- amorphous InGaZnO$_4$ generated with a cooling rate of 3 K/ps, Ga atom (bonded to 4 O; 2.44 Å from the defect) at an O vacancy holding two H (charge 0; as two H on metals; the missing O was bonded to 3 Ga; nearest metals Ga at 1.6 Å, Ga at 2.1 Å, Ga at 2.8 Å, Ga at 2.9 Å and Zn at 3.3 Å): DFT (r2SCAN) (remark: such values missed their lab check; a learned potential made the glass; includes a lasting rearrangement of the glass) ⁷¹Ga quadrupolar coupling constant C_Q 23.5 MHz, asymmetry parameter of the nuclear quadrupole interaction 0.74